r2SCAN+rVV10 run on NaBa2RuO6 (110) [Fm-3m], 11.6 Å thick film (remark: doubtful: it includes the strain energy of another functional's geometry) finished: surface energy = 0.9 J/m²